First-principles data

Formula  System  Method  Remark  ΔrH(298 K) [eV]
reaction 13/3 [Al(CH3)2Cl]2(g) + TiI4(g) → Al3Ti(s) + 13/3 Al(CH3)Cl2(g) + 4/3 AlI3(g) + 13 CH3(g)  -  ωB97M-V with measured sublimation enthalpies and rev-vdW-DF2's formation energy of the solid  this method missed its lab check  27.34
the reaction Ru(CH2CHCHCH2)(PhEt)(g) + 12 NH3(g) → Ru(s) + 12 HCN(g) + 20 H2(g)  PhEt: ethylbenzene  CCSD(T) with measured sublimation enthalpies  -  20.02
reaction 2 Ru(chd)(CO)3(g) + 3 SiH4(g) → Ru2Si3(s) + 2 C6H6(g) + 6 CO(g) + 8 H2(g)  chd: 1,3-cyclohexadiene  ωB97M-V with measured sublimation enthalpies and rev-vdW-DF2's formation energy of the solid  this method missed its lab check  -1.40
the reaction MoOCl4(g) + 2 CH3OH(g) → Mo(s) + 2 HCHO(g) + 1/2 O2(g) + 4 HCl(g)  -  CCSD(T) with measured sublimation enthalpies  -  3.57